First-principles data

r2SCAN+rVV10 shifted to the HSE06 gap run on Tl2BiAuBr6 in P1 finished: refractive index for 589 nm light polarised at an angle of 51° to the b-axis = 2.31, index of refraction at 589 nm for light polarized 22° from the c-axis = 2.36, refractive index n for 589 nm light polarised nearly normal to the b–c plane = 2.45